We ran r2SCAN on the 193Ir Mössbauer spectrum of calcium platinum iridium oxide Ca$_{2}$PtIrO$_{6}$ [C2/m, No. 12] and found that its quadrupole splitting (QS) at the Ir site is 3.38 mm/s, its principal component of the electric field gradient at the iridium site is 19.4 ×10²¹ V/m² and its Ir-site field-gradient asymmetry parameter is 0.90.
We ran r2SCAN on the 197Au Mössbauer spectrum of V$_{3}$NiAu intermetallic [I4mm, No. 107] and found that its quadrupole splitting (QS) at the Au site is -1.23 mm/s, its principal component of the electric field gradient at the gold site is -11.6 ×10²¹ V/m² and its Au-site field-gradient asymmetry parameter is 0.03.
When the 197Au Mössbauer spectrum of Y$_{2}$Au$_{2}$Sn intermetallic [P4$_{2}$/mnm, No. 136] is calculated with r2SCAN, the quadrupole splitting (QS) at the Au site is -1.12 mm/s, the principal component of the electric field gradient at the gold site is -10.5 ×10²¹ V/m² and the Au-site field-gradient asymmetry parameter is 0.15.
When the 193Ir Mössbauer spectrum of CaIrGaSn [Cmc21] is calculated with r2SCAN, the quadrupole splitting (QS) at the Ir site is -1.41 mm/s, the principal component of the electric field gradient at the iridium site is -8.50 ×10²¹ V/m² and the Ir-site field-gradient asymmetry parameter is 0.70.
We ran r2SCAN on the 193Ir Mössbauer spectrum of Sc6IrAg5 [Cmmm] and found that its quadrupole splitting (QS) at the Ir site is -0.68 mm/s, its principal component of the electric field gradient at the iridium site is -4.25 ×10²¹ V/m² and its Ir-site field-gradient asymmetry parameter is 0.45.
We ran r2SCAN on the 197Au Mössbauer spectrum of AgAuZn$_{5}$ intermetallic [Imma, No. 74] and found that its quadrupole splitting (QS) at the Au site is 0.67 mm/s, its principal component of the electric field gradient at the gold site is 5.96 ×10²¹ V/m² and its Au-site field-gradient asymmetry parameter is 0.64.
When the 193Ir Mössbauer spectrum of Ir2Ta9S6 [P-62m] is calculated with r2SCAN, the quadrupole splitting (QS) at the Ir site is 4.17 mm/s, the principal component of the electric field gradient at the iridium site is 27.1 ×10²¹ V/m² and the Ir-site field-gradient asymmetry parameter is 0.00.
When the 193Ir Mössbauer spectrum of AlZnIr$_{2}$Ni$_{2}$Hf$_{2}$ [P$\bar{4}$m2, No. 115] is calculated with r2SCAN, the quadrupole splitting (QS) at the Ir site is -0.16 mm/s, the principal component of the electric field gradient at the iridium site is -0.94 ×10²¹ V/m² and the Ir-site field-gradient asymmetry parameter is 0.82.
We ran r2SCAN on the 197Au Mössbauer spectrum of La8CoAu2 [C2/m] and found that its quadrupole splitting (QS) at the Au site is 2.28 mm/s, its principal component of the electric field gradient at the gold site is 20.6 ×10²¹ V/m² and its Au-site field-gradient asymmetry parameter is 0.53.
We ran r2SCAN on the 197Au Mössbauer spectrum of Sc$_{4}$AgAu$_{2}$Ga intermetallic [R$\bar{3}$m, No. 166] and found that its quadrupole splitting (QS) at the Au site is 0.05 mm/s, its principal component of the electric field gradient at the gold site is 0.49 ×10²¹ V/m² and its Au-site field-gradient asymmetry parameter is 0.00.
When the 193Ir Mössbauer spectrum of Ba3Ir2Ga3 [Cmcm] is calculated with r2SCAN, the quadrupole splitting (QS) at the Ir site is -1.88 mm/s, the principal component of the electric field gradient at the iridium site is -11.6 ×10²¹ V/m² and the Ir-site field-gradient asymmetry parameter is 0.53.
We ran r2SCAN on the 193Ir Mössbauer spectrum of copper indium iridium oxide Cu$_{2}$InIrO$_{6}$ [C2/c, No. 15] and found that its quadrupole splitting (QS) at the Ir site is 2.13 mm/s, its principal component of the electric field gradient at the iridium site is 12.7 ×10²¹ V/m² and its Ir-site field-gradient asymmetry parameter is 0.75.
When the 197Au Mössbauer spectrum of CuAg$_{2}$Au intermetallic [I4/mmm, No. 139] is calculated with r2SCAN, the quadrupole splitting (QS) at the Au site is 0.12 mm/s.
We ran r2SCAN+rVV10 on the 197Au Mössbauer spectrum of AuFr$_{3}$Po [P6$_{3}$/m, No. 176] and found that its quadrupole splitting (QS) at the Au site is -5.20 mm/s, its principal component of the electric field gradient at the gold site is -49.1 ×10²¹ V/m² and its Au-site field-gradient asymmetry parameter is 0.00.
We ran r2SCAN+rVV10 on the 193Ir Mössbauer spectrum of Cm6IrCl11 [C2/m] and found that its quadrupole splitting (QS) at the Ir site is 16.45 mm/s, its principal component of the electric field gradient at the iridium site is 107 ×10²¹ V/m² and its Ir-site field-gradient asymmetry parameter is 0.08.
When the 197Au Mössbauer spectrum of La$_{2}$Mg$_{4}$NiAu intermetallic [Amm2, No. 38] is calculated with r2SCAN, the quadrupole splitting (QS) at the Au site is 3.57 mm/s, the principal component of the electric field gradient at the gold site is 33.4 ×10²¹ V/m² and the Au-site field-gradient asymmetry parameter is 0.20.
We ran r2SCAN on the 193Ir Mössbauer spectrum of MnIrZn$_{2}$ intermetallic [I4/mmm, No. 139] and found that its quadrupole splitting (QS) at the Ir site is 0.41 mm/s, its principal component of the electric field gradient at the iridium site is 2.65 ×10²¹ V/m² and its Ir-site field-gradient asymmetry parameter is 0.00.
When the 197Au Mössbauer spectrum of AgAuNb2Se4 [P-3m1] is calculated with r2SCAN, the quadrupole splitting (QS) at the Au site is -3.77 mm/s, the principal component of the electric field gradient at the gold site is -35.6 ×10²¹ V/m² and the Au-site field-gradient asymmetry parameter is 0.00.
We ran r2SCAN on the 193Ir Mössbauer spectrum of IrPd$_{4}$Zn$_{5}$ intermetallic [P4/mmm, No. 123] and found that its quadrupole splitting (QS) at the Ir site is 0.64 mm/s, its principal component of the electric field gradient at the iridium site is 4.18 ×10²¹ V/m² and its Ir-site field-gradient asymmetry parameter is 0.00.
When the 193Ir Mössbauer spectrum of Ba2IrPtGe [P4/nmm] is calculated with r2SCAN, the quadrupole splitting (QS) at the Ir site is 0.17 mm/s, the principal component of the electric field gradient at the iridium site is 1.09 ×10²¹ V/m² and the Ir-site field-gradient asymmetry parameter is 0.00.
When the 197Au Mössbauer spectrum of rubidium silver gold sulfide RbAgAu$_{2}$S$_{2}$ [C2/m, No. 12] is calculated with r2SCAN+rVV10, the quadrupole splitting (QS) at the Au site is -5.14 mm/s, the principal component of the electric field gradient at the gold site is -48.3 ×10²¹ V/m² and the Au-site field-gradient asymmetry parameter is 0.14.
When the 197Au Mössbauer spectrum of Au$_{3}$KSeS [P3m1, No. 156] is calculated with r2SCAN+rVV10, the quadrupole splitting (QS) at the Au site is -4.06 mm/s, the principal component of the electric field gradient at the gold site is -38.2 ×10²¹ V/m² and the Au-site field-gradient asymmetry parameter is 0.14.
We ran r2SCAN+rVV10 on the 197Au Mössbauer spectrum of AuSbI$_{4}$ [C2/c, No. 15] and found that its quadrupole splitting (QS) at the Au site is -4.04 mm/s, its principal component of the electric field gradient at the gold site is -38.1 ×10²¹ V/m² and its Au-site field-gradient asymmetry parameter is 0.05.
We ran r2SCAN on the 193Ir Mössbauer spectrum of Ca$_{2}$MnIr$_{2}$ intermetallic [Immm, No. 71] and found that its quadrupole splitting (QS) at the Ir site is -3.77 mm/s and its principal component of the electric field gradient at the iridium site is -21.8 ×10²¹ V/m².